DFT results

## clean Mo(110) vs. amorphous SiO2 with 4.1 OH/nm², initial uptake of bis(ethylbenzene)molybdenum after the inhibitor bis(dimethylamino)dimethylsilane (100 Pa; a full layer wherever it stays), P_prec = 10 Pa
transition-state theory on rev-vdW-DF2//r²SCAN+rVV10 (no better than guessing on published processes) results
remark: this method missed its lab check on sticking probabilities; first steps on ideal surfaces, not a film's selectivity; one patch of a glass that a learned potential made; the slab has a lower form; this approach missed its lab check on selectivity; uptake on Mo(110) may be too high; uptake on SiO2 is rough
log10 of the uptake rate ratio of Mo(110) to SiO2 at 150 °C: 12.2
log10 of the uptake rate ratio of Mo(110) to SiO2 at 250 °C: 9.4